[HISS] interstitial F in amorphous InGaZnO4, Fermi level at the conduction band minimum, against ½F2 (remark: a learned potential made the glass; not checked against measurements): σ(E_f) over sites, q = -1 = 0.28 eV
[DD-PBE0] O-site vacancy in the amorphous phase of In2O3, Fermi level at the conduction band minimum, against ½O2 (remark: a learned potential made the glass; not checked against measurements): σ(E_f) over sites, q = +2 = 0.63 eV
[r²SCAN] one N atom replacing one O atom in amorphous In-Ga-Zn oxide (In:Ga:Zn atomic ratio 4:1:1), Fermi level at the conduction band minimum, against ½N2 and ½O2 (remark: a learned potential made the glass; not checked against measurements, and a related check on crystals missed): σ(E_f) over sites, q = +1 = 0.36 eV, σ(E_f) over sites, q = -1 = 0.22 eV
[HSE06 (relaxed in HSE06)] one Cl atom replacing one O atom in amorphous In-Ga-Zn oxide (In:Ga:Zn atomic ratio 1:3:2), Fermi level at the conduction band minimum, against ½Cl2 and ½O2 (remark: a learned potential made the glass; not checked against measurements): σ(E_f) over sites, q = +1 = 0.30 eV